Simulation summary

Hole transport in monoclinic Ag3P11 (Cm, monoclinic) was studied in r2SCAN + spin-orbit coupling (remark: The undoped crystal's own electrons and holes change the coefficient by 10 μV/K or more up to 10¹⁸ per cm³ at 900 K, and the second set's often at heavier doping and lower temperature too. Those values hang on the gap, and on giving electrons and holes the same relaxation time. r2SCAN usually makes a gap too narrow. HSE06 gives these bands a gap of 1.44 eV), where its Seebeck coefficient at 900 K (doping 1e+18 per cm³) equals 484 μV/K, its Seebeck coefficient at 900 K (doping 1e+19 per cm³) equals 343 μV/K, its Seebeck coefficient at 900 K (doping 1e+20 per cm³) equals 170 μV/K and its Seebeck coefficient at 900 K (doping 1e+21 per cm³) equals 78 μV/K.
Hole transport in orthorhombic CsHSi2O5 (Pnma, orthorhombic) was studied in r2SCAN + spin-orbit coupling (remark: The holes are so heavy that they may hop rather than move in bands, which the calculation assumes), where its Seebeck coefficient at 900 K (doping 1e+18 per cm³) equals 841 μV/K, its Seebeck coefficient at 900 K (doping 1e+19 per cm³) equals 642 μV/K, its Seebeck coefficient at 900 K (doping 1e+20 per cm³) equals 444 μV/K and its Seebeck coefficient at 900 K (doping 1e+21 per cm³) equals 246 μV/K.
Within r2SCAN + spin-orbit coupling, mobile electrons in triclinic LiBeBO3 (P-1, triclinic) is found to have a Seebeck coefficient at 900 K (doping 1e+18 per cm³) of -600 μV/K, a Seebeck coefficient at 900 K (doping 1e+19 per cm³) of -403 μV/K, a Seebeck coefficient at 900 K (doping 1e+20 per cm³) of -218 μV/K and a Seebeck coefficient at 900 K (doping 1e+21 per cm³) of -101 μV/K.
Hole transport in triclinic PbSbF7 (P-1, triclinic) was studied in r2SCAN + spin-orbit coupling (remark: The holes are so heavy that they may hop rather than move in bands, which the calculation assumes), where its Seebeck coefficient at 900 K (doping 1e+18 per cm³) equals 821 μV/K, its Seebeck coefficient at 900 K (doping 1e+19 per cm³) equals 622 μV/K, its Seebeck coefficient at 900 K (doping 1e+20 per cm³) equals 425 μV/K and its Seebeck coefficient at 900 K (doping 1e+21 per cm³) equals 233 μV/K.